Computed values

Crystal & System & Theory & Shortest bond from adsorbate Ru to surface Ru [Å] & Shortest bond from adsorbate C to surface Ru [Å] & Longest C-C bond length within the adsorbate [Å] & Ru-C bond length within the adsorbate [Å] \\
\hline
Ru(cymene) adsorbed on Ru(10-15) & cymene: p-cymene & rev-vdW-DF2 & 2.49 & 2.16 & 1.53 & 2.12 \\